- amorphous indium silicon zinc oxide (In:Si:Zn = 3:1:2 in atomic ratio) with interstitial hydrogen, E$_F$ = E$_{CBM}$, μ = ½E(H$_2$): DFT-HSE06 (remark: a learned potential made the glass; the activation energy is too high, to judge by measurements on In-Ga-Zn oxides) standard deviation over samples of the lowest formation energy plus long-range migration barrier, charge +1 0.08 eV
- amorphous indium gallium zinc oxide (In:Ga:Zn = 1:1:2 in atomic ratio) with interstitial hydrogen, E$_F$ = E$_{CBM}$, μ = ½E(H$_2$): DFT-r2SCAN (remark: a learned potential made the glass; the activation energy is too high, to judge by measurements) standard deviation over samples of the lowest formation energy plus long-range migration barrier, charge +1 0.08 eV
- interstitial H in amorphous In-Ga-Sn-Zn oxide (In:Ga:Sn:Zn = 2:1:1:2), Fermi level at the conduction band minimum, against ½H2: DD-PBE0 (remark: a learned potential made the glass; the activation energy is too high, to judge by measurements on In-Ga-Zn oxides) standard deviation over samples of the lowest formation energy plus long-range migration barrier, charge +1 0.13 eV